First-principles data

## O_i in low-density a-InGaZnO4 (ρ = 4.75 g/cm³), E_F at the CBM, referenced to ½O2
HSE06 (relaxed in HSE06) results
remark: a learned potential made the glass; not checked against measurements, and a related check on crystals missed
root-mean-square deviation of the formation energy from its site average, charge 0: 0.20 eV
root-mean-square deviation of the formation energy from its site average, charge -1: 0.32 eV
root-mean-square deviation of the formation energy from its site average, charge -2: 0.32 eV

## amorphous indium gallium zinc oxide (In:Ga:Zn = 5:1:3 in atomic ratio) with interstitial hydrogen, E_F at the CBM, referenced to ½H2
r2SCAN results
remark: a learned potential made the glass; not checked against measurements; some of its traps are shallow in r2SCAN, and may ionise in a larger cell
root-mean-square deviation of the formation energy from its site average, charge -1: 0.33 eV